Calculated properties

Ca2ZrO4 [Pbam] / r2SCAN meta-GGA / compression modulus: 134 GPa
Ca2CuZn2P3 [P63/mmc] / r2SCAN meta-GGA / compression modulus: 77 GPa
YTiSi2O7 [C2] / r2SCAN+U / compression modulus: 158 GPa
TaNi5Al4 [P4/mmm] / r2SCAN meta-GGA / compression modulus: 187 GPa
Nb2MnNi3 [P63/mmc] / r2SCAN meta-GGA / compression modulus: 196 GPa
Fe17O18 [P-1] / r2SCAN+U / compression modulus: 166 GPa
Pb2WO5 [C2/m] / r2SCAN meta-GGA / compression modulus: 35 GPa
Y3Cu4P4O2 [I4/mmm] / r2SCAN meta-GGA / compression modulus: 106 GPa
Ba5Bi3 [P63/mcm] / r2SCAN+rVV10 / compression modulus: 27 GPa
TaRhS4 [Pmn21] / r2SCAN+rVV10 / compression modulus: 46 GPa
BaYS2F [P4/mmm] / r2SCAN+rVV10 / compression modulus: 69 GPa
CaAgZnGe2 [I-4m2] / r2SCAN meta-GGA / compression modulus: 71 GPa
Pd3CuSb8 [R-3] / r2SCAN meta-GGA / compression modulus: 89 GPa
Ba4LaSn3O12 [Im-3m] / r2SCAN meta-GGA / compression modulus: 134 GPa
BaIn3Sn [Imm2] / r2SCAN meta-GGA / compression modulus: 40 GPa
Y2RhIr4B4 [Fmmm] / r2SCAN meta-GGA / compression modulus: 221 GPa